Zr4PtSi (space group P4/mcc); GAM; density of electronic states g(E) within roughly 0.4 eV on either side of the Fermi level 0.963 states/eV per atom